cubic RbRaF₆ (space group Pm3̄), +2% strain along the [001] axis, no transverse cell relaxation by PBEsol (remark: without LO-TO splitting) => top zone-centre optical mode 341 cm⁻¹
C40 VSi₂ (space group P6₂22), under uniaxial strain of +1.2% in the [112̄0] direction by CHGNet 0.3.0 (machine-learned potential) (remark: without LO-TO splitting) => top zone-centre optical mode 325 cm⁻¹